Simulation summary

According to r2SCAN+rVV10, polar orthorhombic Hf<sub>0.5</sub>Zr<sub>0.5</sub>O<sub>2</sub> (space group Pca2₁) ((011) film, equibiaxial strain -1%, one SQS realization, cell contents Hf<sub>16</sub>Zr<sub>16</sub>O<sub>64</sub>) has a crystallographic density of 8.362 g/cm³ and an effective polar phonon frequency of 318 cm-1.

At the rev-vdW-DF2 level, solid Sn(C10H21N2)(hmds) (C10H21N2 has SMILES CC(C)(C)N=CC[N-]C(C)(C)C) (molecular crystal, space group P-1, 2 formula units per primitive cell, an ordered model of a disordered crystal) shows a dens. of 1.337 g/cm³.

At the r2SCAN+rVV10 level, amorphous SiO2 with one OH group to six Si (modelled as Si36O75H6) (over 5 cells of 117 atoms) (remark: the glass is a bond-switching model) shows a density of 2.19 g/cm³.

At the GGA-PBEsol level, a random distribution of Ti on the Ta sublattice of Ta<sub>2</sub>N in P-3m1, no. 164 (Ta-site fraction 18%, overall site fraction 12.1/100) shows a volumetric mass density of 14.0 g/cm³ and a volume change relative to the perfect crystal with the same number of lattice sites (uncertainty at least 0.5 percentage points) of -1.6 %.

According to GGA-PBEsol, randomly placed O atoms on N sites in W2N in I41/amd (3.1 per 100 lattice sites, or 9% of the N sites) has a volumetric mass density of 17.8 g/cm³ and a volume change relative to the perfect crystal with the same number of lattice sites (uncertainty at least 0.5 percentage points) of 0.3 %.

At the r2SCAN+rVV10 level, polar orthorhombic ZrO<sub>2</sub> (space group Pca2_1) with 12.5% of the cations replaced by La and 6.25% of the anions replaced by F (fully relaxed, single Zr<sub>28</sub>La<sub>4</sub>O<sub>60</sub>F<sub>4</sub> SQS) shows a crystallographic density of 6.038 g/cm³ and an effective polar phonon frequency of 285 cm-1.

According to rev-vdW-DF2, solid C12H26Br2N2Si (SMILES CC1C(C)N(C(C)(C)C)[Si](Br)(Br)N1C(C)(C)C) (ordered representation of a disordered molecular crystal, in space group P21/c, primitive cell containing 4 formula units) has a dens. of 1.533 g/cm³ and a unit-cell length along the unique axis of 15.551 angstrom.

According to rev-vdW-DF2, SbBr<sub>3</sub>(s) (molecular crystal, space group Pnma) (remark: the crystal's bond lengths may be wrong, to judge by measurements) has a dens. of 4.647 g/cm³, a length of the shortest crystallographic axis of 4.189 angstrom, a median of the three unit-cell edge lengths of 9.780 angstrom, a lattice constant along the longest cell axis of 12.611 angstrom and a lowest non-acoustic phonon frequency at the Gamma point of 19 cm-1.

At the r2SCAN+rVV10 level, wurtzite-type AlN with lanthanum substituted on 16.7% of the cation sites ((0001) film, equibiaxial strain +1%, one SQS realization, cell contents Al<sub>40</sub>La<sub>8</sub>N<sub>48</sub>) shows a crystallographic density of 4.129 g/cm³, an effective polar-mode frequency perpendicular to the c-axis of 511 cm-1 and an effective frequency of polar phonons polarized along c of 472 cm-1.

At the r2SCAN+rVV10 level, polar Pca2₁ ZrO<sub>2</sub> containing Gd on 6.25% of cation sites together with compensating O-site vacancies on 1.56% of O sites ((001) film, equibiaxial strain +2%, one SQS realization, cell contents Zr<sub>30</sub>Gd<sub>2</sub>O<sub>63</sub>) shows a crystallographic density of 5.958 g/cm³ and an effective polar phonon frequency of 273 cm-1.

At the r2SCAN+rVV10 level, monoclinic (P21/c) Hf0.5Zr0.5O2 with In on 12.5% of the cation sites and Ta on 12.5% of the cation sites (stress-free, one quasi-random Hf12Zr12In4Ta4O64 cell) shows a crystallographic density of 8.203 g/cm³ and an effective polar phonon frequency of 339 cm-1.

At the GGA-PBEsol level, randomly located aluminum vacancy defects (V_Al) in AlCu<sub>3</sub> in Pmmn, no. 59 (Al-site fraction 25%, overall site fraction 6.2/100) shows a volumetric mass density of 7.56 g/cm³ and a volume change relative to the perfect crystal with the same number of lattice sites (uncertainty at least 0.5 percentage points) of -2.8 %.

At the r2SCAN+rVV10 level, monoclinic (P21/c) ZrO2 with Y on 6.25% of the cation sites, Sc on 6.25% of the cation sites and compensating vacancies on 3.12% of the O sites (stress-free, one quasi-random Zr28Y2Sc2O62 cell) shows a crystallographic density of 5.595 g/cm³ and an effective polar phonon frequency of 344 cm-1.

According to GGA-PBEsol, a random distribution of Mo on the Si sublattice of MoSi<sub>2</sub> in I4/mmm, no. 139 (Si-site fraction 18%, overall site fraction 12.2/100) (remark: a cell changed shape, which a film might not allow) has a volumetric mass density of 7.08 g/cm³ and a volume change relative to the perfect crystal with the same number of lattice sites (uncertainty at least 0.5 percentage points) of 4.2 %.

At the r2SCAN+rVV10 level, t-Hf<sub>0.5</sub>Zr<sub>0.5</sub>O<sub>2</sub> (space group P42/nmc) co-doped with 12.5% Al and 6.25% Ge on cation sites plus 3.12% compensating V_O per O site (fully relaxed, single Hf<sub>13</sub>Zr<sub>13</sub>Al<sub>4</sub>Ge<sub>2</sub>O<sub>62</sub> SQS) (remark: the tetragonal cell is distorted, and is tetragonal only on average) shows a crystallographic density of 7.557 g/cm³ and an effective polar phonon frequency of 286 cm-1.

According to rev-vdW-DF2, solid Ru(C5H4Me)2 (molecular crystal, sp. gr. P21/c, Z(primitive) = 4, assumed isotypic with the Fe analogue) has a dens. of 1.764 g/cm³, a unit-cell length along the unique axis of 7.632 angstrom and a lowest non-acoustic phonon frequency at the Gamma point of 26 cm-1.